Calculated properties

| Crystal | Space group | Case | Functional | Magnetic moment [μB/atom] |
|---|---|---|---|---|
| NiWO4 | P21/c | (001) surface, 10.0 Å film | TASK | 0.33 |